Formula; System; Method; Remark; Result
the gas-phase protolysis SiH3N(CH3)2 + CH3CH(CH3)OH → SiH3OCH(CH3)2 + HN(CH3)2; -; ωB97X-D3(BJ); -; "Si-O distance (new bond, first product) 1.64 angstrom; Si–O Mayer bond order in the first product (new bond) 1.13; Hirshfeld charge of Si in the first product 0.37 e; H–N internuclear separation for the new bond in the second-listed product 1.01 angstrom; Mayer bond order of the second product's new hydrogen–nitrogen bond 0.98"
amorphous SiO2 with 4.1 OH per nm²; "etch step (*O)2SiF2 + Cl2(g) → (*O)SiClF2 + *OCl (Cl2 breaking the Si-O back bond; once the site has reacted with 1 HF), at the Si that starts bonded to F at 1.57, F at 1.58, O at 1.60 and O at 1.61 Å, whose 1.60 Å bond breaks, 1.45 nm² cell"; HSE06-D3(BJ)//r2SCAN+rVV10; "not checked against measurements; one patch of a glass that a learned potential made; one site of one small amorphous model; the surface is metastable, as it has a lower form"; "ΔE_ads prior to reaction (< 0 when bound) -0.48 eV; product energy minus the sum of the isolated reactant energies 1.13 eV; energy change on forming the product from the separated reactants at the most favourable site identified 0.97 eV"
the reaction Rh(PF3)2* → Rh(PF3)* + PF3* on Si-terminated MnP-type RhSi(011) (axes b < a < c) precovered with 12.6 Si per nm²; 1.58 nm² cell; rev-vdW-DF2; "the barrier may be too high, as the path starts above the reactants' lowest state; the search may have missed a lower arrangement of the layer"; "transition-state Rh–P bond length for the bond being broken 2.83 angstrom; magnitude of the imaginary vibrational wavenumber at the saddle point, slab kept rigid 84 1/cm; net adsorbate charge at the transition state from Bader analysis -0.62 e; ZPE correction to Ea,fwd -0.03 eV"
SiH₂F₂(ads) → SiHF₂(ads) + H(ads) on Si-terminated Mo₅Si₃(110); -; optB88-vdW//rev-vdW-DF2; not checked against measurements; energy change of the surface reaction, each species adsorbed on its own -0.72 eV
otherwise H-passivated Ge(001)-2×1 surface; "reaction SiHCl3(g) → SiHCl2* + Cl* (dissociative adsorption; SiHCl2 goes to the Ge atom and Cl to the Ga atom) at the two atoms of one dimer (bare Ge and bare Ga), periodic surface cell, 2.56 nm²"; RPBE//r2SCAN+rVV10; r2SCAN+rVV10 missed its lab check on barriers; "activation energy with respect to the adsorbed reactant 0.44 eV; ETS − E(separated reactants) 0.81 eV; reverse activation barrier Ea(rev) 1.34 eV; Ea,overall (largest energy increase from any state to a later one) 0.81 eV"
YAG (Al₅Y₃O₁₂); scandium atom occupying an yttrium lattice site; r2SCAN with HSE06 band edges; "less sure for a partly filled d or f shell; the carriers may be the host's own; a charge may not be stable; the host's gap may be too narrow"; "charge-state transition level (0/−) referenced to the VBM 5.95 eV; charge-state transition level (0/−) under the CBM 0.31 eV"
initially bare hexagonal La2O3(0001), after adsorbing 11.6 HBr per nm²; reaction HBr(g) → HBr(surface, split or whole), 1.20 nm² cell; r2SCAN+rVV10; "not checked against measurements; a rebuilt layer, which a real surface needn't reach"; "mean differential reaction energy over the range from zero to this coverage -2.14 eV; avg. reaction energy, initial coverage 7.5 nm⁻², final coverage as stated -1.91 eV"
Ge(100)(2×1) with two F atoms per dimer (one on each Ge); "etch step F2(g) → F (on a further Ge and a further Ge) + F (on the site's own Ge), with the surface's Ge-Ge parted (the first reaction of F2 near the Ge-Ge back bond of (*Ge)GeF3; once the site has reacted with 2 F2), supercell cross-section 1.28 nm²"; r2SCAN+rVV10; -; "ΔZPE for reactant adsorption 0.03 eV; ZPE correction to the reaction energy (separated reactants → product) 0.04 eV"
ferroelectric o-phase (Pca21) Hf₀.₅Zr₀.₅O₂ (001) layer between two grounded Mo (110) contacts; 8 cation planes thick, ordered alloy, bcc Mo strained to fit the film, abrupt single-domain model, polarization counted from cubic fluorite, with Zr in place of all the outermost cations at its top interface, polarized away from the top interface; TASK on r2SCAN+rVV10 geometries; not checked against measurements; out-of-plane electric field E_film (negative if opposed to the polarization P) -1.8 MV/cm
Be/Ge co-substituted wurtzite GaN with cation-site fractions of 16.7% Be and 16.7% Ge; zero stress, one Ga₃₂Be₈Ge₈N₄₈ special quasirandom structure (SQS), single-domain; DFT-PBEsol; not checked against measurements; "e33 0.61 C/m2; e31 -0.33 C/m2; e15 -0.22 C/m2; effective thin-film piezoelectric coefficient e31,f -0.47 C/m2"
Gd-substituted m-phase Hf₀.₂₅Zr₀.₇₅O₂ (P21/c) with a Gd cation fraction of 6.25% and a compensating O-vacancy fraction of 1.56%; zero stress, one Zr₂₃Hf₇Gd₂O₆₃ special quasirandom structure (SQS); DFT-PBEsol; not checked against measurements; tr(ε∞)/3 5.13
clean monoclinic ZrO₂(001); ordered monolayer of the alcohol C18H38O (R-OH → RO* + H*, R = octadecyl, H* on a surface anion), 2.48 molecules per square nanometre, with 2 in the computational cell; rev-vdW-DF2; this kind of calculation missed its lab check; SAM thickness (uncoated surface's top atom to molecules' top atom, H atoms excluded) 11.2 angstrom